DFT results

r2SCAN+rVV10 run on Y3MgC3 (Pmma) finished: mean atomic volume = 19.1 Å³/atom